Within r²SCAN+rVV10, rhombohedral La8AuAs3Te4 [R-3m, #166] is found to have an E_form of -1.74 eV/atom. ZnPuO4 [Pnc2] was studied in r²SCAN+U, where its magnitude of the Pu spin magnetic moment with spin-orbit coupling equals 1.72 μ_B and its total spin magnetization with SOC equals 1.87 μB per formula unit.